When Cᵢ in Ga₅Bi₃O₁₂ (Ia-3d, No. 230) is calculated with the study of a defect (r²SCAN, against HSE06's band edges), the defect's formation energy in mid-gap, under the growth that favours it is 4.81 eV.
We ran r²SCANh on ZrMoN2 (Pnma) and found that its volume is 10.9 Å³/atom.
We ran r²SCAN on AlSbO₄ (I4₁md, No. 109) and found that its volume is 10.2 Å³/atom.
When Pd₃RhSi₈ (Pm-3m, No. 221) is calculated with r²SCAN, the net magnetic moment is 0.00 μB/atom.
We ran r²SCAN+rVV10 on L12 Zn₃Nb (Pm-3m, No. 221) and found that its net magnetic moment is 0.00 μB/atom.
When a neutral O vacancy in Ba2Lu2O5 (Ima2) is calculated with r²SCAN, the change of the net moment by a vacancy is 0.00 μB.
When the (100) facet of Cr₂MgSe₄ (Fd-3m, No. 227) is calculated with r²SCAN (remark: may be polar), the surface energy is 0.73 J/m2.
We ran r²SCAN on RuAuBe2 (P4/mmm) and found that its density is 11.25 g/cm³, its energy above competing phases is 75 meV/atom, its cohesive energy is 4.58 eV/atom and its states at Fermi level is 0.43 per eV per atom.
We ran r²SCAN on Sᵢ in TiHf₂N₃ (I4/mmm, No. 139) and found that its volume that one added S atom takes up is 21.2 Å³ and its change of the cell's net moment with one S atom added is 0.00 μB.
When Be2GeSiN4 (I-4) is calculated with HSE06, the formation energy is -0.99 eV/atom.
When LuBiO4 (P2/c) is calculated with r²SCAN, the shear modulus is 32 GPa and the Young's modulus is 90 GPa.
When Zn₅Pd₂ (C2/c, No. 15) is calculated with r²SCAN, the shear modulus is 42 GPa and the Young's modulus is 112 GPa.